Computed values

An O atom (bonded to 2 Ga and 1 Zn; 3.43 Å from the defect) at an O vacancy (charge 0; the missing O was bonded to 1 In and 2 Zn; nearest metals In at 1.8 Å, Zn at 1.8 Å, Zn at 2.2 Å, Zn at 2.8 Å and In at 3.4 Å) in In-Ga-Zn oxide (amorphous, 1:1:2 metal atomic ratio) was studied in HSE06 on r²SCAN geometries (remark: such values missed their lab check; a learned potential made the glass), where its ¹⁷O quadrupole coupling constant (C_Q) equals 4.54 MHz.

a rearranged form of hydroxylated hexagonal La2O3(0001), with OH, after replacing 2.5 OH per nm² by Br (1.20 nm² cell) was studied in HSE06//r²SCAN+rVV10 (remark: a rebuilt layer, which a real surface needn't reach), where its surface-modification-induced change in vacuum level relative to the electrostatic potential at the slab center equals 1.47 eV.

The reaction Ru(dmbd)(CO)3 → Ru(dmbd)(CO)2* + CO (Ru(dmbd)(CO)3 = tricarbonyl(2,3-dimethylbutadiene)ruthenium) at a full inhibitor layer of butylphosphonic acid (bound by BuPO3H2 + OH* → PC4H10O3* + H2O; 3.4 per nm²) on amorphous SiO$_2$ with 4.1×10¹⁴ OH/cm² (1.45 nm² surface unit cell, gas-phase pressure of 10 Pa) was studied in transition-state theory on rev-vdW-DF2//r²SCAN+rVV10 (remark: not checked against measurements; from a constrained structure, not a true saddle; one patch of a glass that a learned potential made; the final products' energy is unknown; the slab has a lower form; with estimated vibrations), where its log10 of the net rate per site in s⁻¹ at 150 °C, for this reaction in the absence of competing ones equals -59.2, its log10 of the net rate per site in s⁻¹ at 250 °C, for this reaction in the absence of competing ones equals -48.1 and its log10 of the net rate per site in s⁻¹ at 350 °C, for this reaction in the absence of competing ones equals -40.5.

Within harmonic transition-state theory on RPBE//rev-vdW-DF2, the reaction TaBr* → Ta* + Br* on Si-terminated TaSi2(10-12) is found to have a log10 of the rate constant of the forward reaction in s⁻¹ at 200 °C of -4.8, a log10 of the rate constant of the forward reaction in s⁻¹ at 300 °C of -1.8, a log10 of the rate constant of the forward reaction in s⁻¹ at 400 °C of 0.3 and a log10 of the reverse rate constant in s⁻¹ at 300 °C, per site at unit coverages of 10.6.

the ionizing collision of an electron with a free SiFI$_2$ molecule producing SiFI + I⁺ + 2e was studied in ωB97M-V//ωB97X-D3(BJ) (remark: not checked against measurements), where its reaction threshold energy from thermochemistry at 0 K equals 11.52 eV.

the gas-phase reaction Y(NCO)3 → Y(NCO)2 + NCO was studied in ωB97M(2)//PBE0-D3(BJ) (remark: not checked against measurements), where its enthalpy of bond dissociation at 298 K equals 509.2 kJ/mol.

Gallium substituting for silicon paired with a hydrogen interstitial defect in zinc-blende Si$_{0.5}$Ge$_{0.5}$ (F$\bar{4}$3m) (an ordered alloy, charge 0, Cs symmetry, local vibrational mode: the highest of 4 found about its light atoms, mainly a stretch of Ge-H) was studied in DFT (r2SCAN), where its kinetic energy distribution (KED) fraction for the H atom in the defect equals 0.99 and its angle between ⟨111⟩ and the displacement of the defect H atom equals 2 °.

Within RPBE on rescaled r²SCAN geometries, a free-standing 0.46 nm thick (112) film of titanium trialuminide (Al$_3$Ti) (I4/mmm) (D022 structure, 2 atomic layers, 300 K, current along [11-1]) (remark: not checked against measurements; functionals differ widely on its moments) is found to have a ballistic Landauer conductance per unit width at μ − E$_F$ = -0.2 eV of 3.02 G₀/nm, a ballistic Landauer conductance per unit width at μ − E$_F$ = -0.1 eV of 2.37 G₀/nm, a ballistic Landauer conductance per unit width at μ − E$_F$ = +0.1 eV of 2.82 G₀/nm and a ballistic Landauer conductance per unit width at μ − E$_F$ = +0.2 eV of 3.14 G₀/nm.

Within transition-state theory on ωB97M-V//r²SCAN+rVV10, H2O adsorbed on a full inhibitor layer of acetic acid (bound by AcOH + OH* → C2H3O2* + H2O; 3.9 per nm²) on amorphous Ta2O5 with 4.7 OH per nm² (1.27 nm² cell, gas at 10 Pa) (remark: r2SCAN+rVV10 missed its lab check on layers' densities and losses; includes a rearrangement of the surface; one patch of a glass that a learned potential made; the reference surface relaxed to a lower form; the slab has a lower form) is found to have a log10(θ) at adsorption-desorption equilibrium for the intact molecule, 250 °C, reactions ignored of -3.4.

the manganese–hafnium neutral-atom pair in isolation (most stable electronic state found, E = 0 for the dissociated atoms) was studied in scalar-relativistic MP2 (remark: not checked against measurements; lacks spin-orbit coupling, which matters here; less sure, as one determinant describes the pair poorly), where its interaction energy at a separation of 1.8 Å equals 0.280 eV.

Within DFT (LDA), polar orthorhombic (Pca21) HfO2 with La on 6.25% of the cation sites and Nb on 6.25% of the cation sites ((001) film at +2% biaxial strain, one quasi-random Hf28La2Nb2O64 cell, single domain, axis 1 the long one and 3 along the polarization as counted from fluorite) (remark: not checked against measurements) is found to have a stiffness matrix element C44 of 86 GPa, a stiffness matrix element C55 of 75 GPa and a stiffness matrix element C66 of 109 GPa.

Within DFT (r2SCAN), an O atom (bonded to 2 In and 1 Ga; 2.98 Å from the defect) at interstitial H (charge +1; as a hydroxyl; nearest metals In at 2.6 Å, In at 2.7 Å, Ga at 3.0 Å, Ga at 3.1 Å and Zn at 3.1 Å) in low-density a-InGaZnO$_4$ (ρ = 5.24 g/cm³) (remark: such values missed their lab check; a learned potential made the glass) is found to have a ¹⁷O quadrupole coupling constant (C_Q) of 4.90 MHz and an EFG asymmetry parameter η of 0.65.

the reaction MoO$_2$Br$_2$* + Al* → MoO$_2$Br* + AlBr* on the Mo(321) surface was studied in RPBE//rev-vdW-DF2 (remark: the barrier may be too low, as DFT didn't follow the whole path), where its E$_a$ relative to separately adsorbed reactants equals 0.58 eV.

SiC(ads) on Ir(211) was studied in r²SCAN+rVV10//rev-vdW-DF2 (remark: the same calculation in rev-vdW-DF2 missed its lab check), where its formation energy (gas-phase references: CH$_4$, SiH$_4$, H$_2$) equals -0.42 eV.

the RuAl(110)/w-GaN(0001)/RuAl(110) heterostructure under short-circuit boundary conditions (film thickness 8 cation planes, CsCl-structured RuAl strained in-plane to match the film, atomically sharp interfaces, single-domain state) was studied in RPBE on r²SCAN+rVV10 geometries (remark: the same calculation in r2SCAN+rVV10 missed its lab check; the electrode is strained by up to 7.6%; includes any change in the interface's bonding), where its change in electron barrier height on polarisation reversal (pointing away from the electrode minus towards it) equals -0.38 eV.

Within r²SCAN+rVV10//rev-vdW-DF2, the ε-TaN(10$\bar{1}$1) surface reaction Ta(NH$_2$)I$_2$(ad) + H(ad) → Ta(NH$_2$)I(ad) + HI(ad) (N termination) (remark: this method puts whole depositions too far uphill) is found to have a reaction energy with each species adsorbed separately of 2.11 eV.

Within DFT (r2SCAN), the •Si≡Si3 defect near the HfO$_2$/Si(001) interface (0.7 Å into the Si from interface 2, the lower (001) face of Si against HfO2, total charge 0, reaction: Si• + NH3 → Si-NH2 + H) (remark: one path at one site in one model; the released atom ends up bonded, not free; not checked against measurements) is found to have a reaction energy ΔE$_r$ (E$_{FS}$ − E$_{IS}$) of -0.09 eV.

Within rev-vdW-DF2//r²SCAN+rVV10, the reaction Mo(NtBu)2(NMe2)* + H2 → MoH(NtBu)2* + HNMe2 on a-Al$_2$O$_3$ (7.2 OH/nm²) after the reaction O-H* + Mo(NtBu)2(NMe2)2 → O-Mo(NtBu)2(NMe2)* + HNMe2 (2.22 nm² periodic slab model) (remark: not checked against measurements; one patch of a glass that a learned potential made; the precursor's own reaction is doubtful; the slab has a lower form) is found to have a barrier height measured from the adsorbed state of 1.29 eV, a transition-state energy relative to the separated reactants of 1.21 eV, an energy change of reaction from isolated reactants to adsorbed products of 0.17 eV, a reaction energy between isolated reactants and isolated products of 1.30 eV and a product desorption energy of 1.13 eV.

Within transition-state theory on CCSD(T)//PBE0-D3(BJ), the gas-phase reaction Si(OMe)3(OEt) → Si(OH)(OMe)3 + C2H4 (remark: not checked against measurements) is found to have a log10 k∞ (s⁻¹) at 200 °C of -16.2, a log10 k∞ (s⁻¹) at 300 °C of -11.0 and a log10 k∞ (s⁻¹) at 400 °C of -7.3.

the aqueous cleavage of the Si-N bond of Si(NHSiH3)2(OH)-NHSiH3 (a cluster model of silicon nitride) by HF with acetic acid (3 further explicit waters, etchant at 1 mol/L, its parts already together, associative path) was studied in ωB97M-V/SMD//B3LYP-D4 (remark: this method missed its lab check), where its electronic energy of the entrance-channel complex relative to the separated-reactant asymptote equals -45.5 kJ/mol, its relative electronic energy of TS1 (Si–F bond forming, separated reactants = 0) equals -39.5 kJ/mol, its electronic energy change on forming the intermediate adduct from the isolated reactants equals -87.3 kJ/mol, its second-step (Si–N bond scission) transition-state electronic energy relative to the reactants at infinite separation equals -81.2 kJ/mol and its electronic energy ΔE of the product complex referenced to the free reactants equals -98.2 kJ/mol.

W(110) with one W atom 4.4 Å below the surface replaced by Ta was studied in r²SCAN+rVV10 on rescaled rev-vdW-DF2 geometries (remark: the same calculation in rev-vdW-DF2 missed its lab check on pure metals), where its substitution energy of Ta for W relative to bulk Ta and bulk W equals -0.53 eV.

planar-constrained hexagonal h-Al$_{0.67}$Sc$_{0.33}$N with 8.33% of the cations replaced by Y (epitaxially strained to the (0001) plane of the wurtzite phase at -1% biaxial strain, single Al$_{28}$Sc$_{16}$Y$_4$N$_{48}$ SQS) was studied in HSE06 on r²SCAN+rVV10 geometries (remark: this method missed its lab check), where its calculated electronic band gap (counting any defect levels) equals 2.20 eV.

the gas-phase dissociation Rh(Me-amd)(C2H4)2⁻ → Rh(C2H4)2⁻ + Me-amd (Me-amd: N,N'-dimethylacetamidinato) was studied in ωB97M-V//ωB97X-D3(BJ) (remark: not checked against measurements), where its 0 K dissociation energy equals 2.42 eV.

The band of the bend of NH bonded to Al and Si (the higher in wavenumber of 2 such; one mode per cell) at the reacting site after the step N-H* + SiMe3(NMe2) → N-SiMe3* + HNMe2 on (10$\bar{1}$0) face of AlN whose topmost Al atoms each carry one NH$_2$ and whose topmost N atoms each carry one H (slab model with a cell area of 0.9 nm²) was studied in DFT-PBEsol (remark: the product may have lower forms), where its harmonic normal-mode frequency equals 1157 1/cm.

Within HSE06-D3(BJ)//r²SCAN+rVV10, the reaction Hacac → acac* + H* (by O-H scission; Hacac = acetylacetone (enol)) on amorphous HfO$_2$ with 6.7×10¹⁴ OH/cm² (1.19 nm² periodic slab model) (remark: r2SCAN+rVV10 missed its lab check on barriers; one patch of a glass that a learned potential made) is found to have a barrier height measured from the adsorbed state of 0.29 eV and a transition-state energy relative to the separated reactants of -1.17 eV.

Within r²SCAN ΔSCF, an In atom (with a share of the trapped electrons; neighbours O at 2.09, 2.20, 2.20 and 2.33 Å; nearest metal In at 2.75 Å; 2.15 Å from the defect) at an O vacancy holding one H (charge -1; as H on metal; the missing O was bonded to 3 In; nearest metals In at 1.7 Å, In at 2.1 Å, In at 2.3 Å, Ga at 3.0 Å and Zn at 3.1 Å) in In-Ga-Zn oxide (amorphous, 4:2:3 metal atomic ratio) (remark: not checked against measurements; a learned potential made the glass; it may ionize in a larger cell; metals trap two of the electrons, and in HSE06 such forms are almost never as stable as charge +1; without the cell's charged background, about 0.2 eV higher per unit of positive charge) is found to have an In 3d core-level shift (CLS) from the mean In binding energy in the pristine film of -0.39 eV.

gaseous SiMe3(NH2)⁺ (doublet, cation of: aminotrimethylsilane) was studied in ωB97X-D3(BJ), where its ZPE equals 3.699 eV.

Within transition-state theory on rev-vdW-DF2//r²SCAN+rVV10, the reaction Si-H* + AsH3 → Si-AsH2* + H2 on Si(100)-(2×1) with two H per dimer, one on each dimer atom (1.18 nm² surface unit cell, gas-phase pressure of 10 Pa) (remark: this method missed its lab check on sticking probabilities; with estimated vibrations) is found to have a log10 of the net rate per site in s⁻¹ at 150 °C, for this reaction in the absence of competing ones of -18.5, a log10 of the net rate per site in s⁻¹ at 250 °C, for this reaction in the absence of competing ones of -14.6, a log10 of the net rate per site in s⁻¹ at 350 °C, for this reaction in the absence of competing ones of -12.0 and a log10 of the net rate per site in s⁻¹ at 450 °C, for this reaction in the absence of competing ones of -10.1.

Within HSE06 on r²SCAN geometries, an O atom (bonded to 2 In and 1 Zn; 2.70 Å from the defect) at interstitial H (charge -1; as H on metal; nearest metals Zn at 1.7 Å, In at 1.8 Å, In at 2.7 Å, Zn at 3.3 Å and In at 3.4 Å) in amorphous In-Ga-Zn oxide (In:Ga:Zn = 1:3:6) (remark: such values missed their lab check; a learned potential made the glass; usually not the lowest form at this charge) is found to have a ¹⁷O quadrupole coupling constant (C_Q) of 4.00 MHz.

CH* dissociation to C* and H* on the Al/Co termination of CoAl(110) was studied in r²SCAN+rVV10//rev-vdW-DF2 (remark: not checked against measurements; the slab's lower magnetic state isn't used), where its reaction energy with each species adsorbed separately equals -0.03 eV.

gaseous Ti(OMe)2 (name: dimethoxotitanium) was studied in ωB97M-V//ωB97X-D3(BJ), where its Ti(4s) character of the attached electron's orbital at the anion's equilibrium geometry equals 61 %, its Ti(3d) character of the attached electron's orbital at the anion's equilibrium geometry equals 29 %, its fraction of the relaxed anion's excess-electron orbital outside the occupied free-atom shells equals 8 % and its r.m.s. radius of the attached electron's orbital in the geometry-optimised anion equals 2.5 angstrom.

AlMe2Cl adsorbed on bare C54-TiSi2(001) (coverage 0.64 per nm², reacted: its Cl on 1 Ti, 2 of its C on 1 Ti, its Al on 2 Si and 2 Ti, 2 of its H on 1 Ti, inserted into a surface bond, and in the surface 2 Si-Si and 2 Si-Ti bonds opened and 1 Si-Ti and 1 Si-Si bonds formed) was studied in r²SCAN+rVV10 (remark: not checked against measurements; the thin slab distorts; counts from the monomer, though the vapour can be largely dimers; the surface is metastable, as it has a lower form; other products may be lower), where its reactive chemisorption energy, gas-phase reference (negative = exothermic) equals -2.40 eV.